PtAu3 in I4/mmm, element: Pt
functional: r2SCAN, with a core hole
mean Pt 4f7/2 BE (with core hole): 70.47 eV
site-to-site spread in Pt 4f7/2 binding energy (max − min): 0.00 eV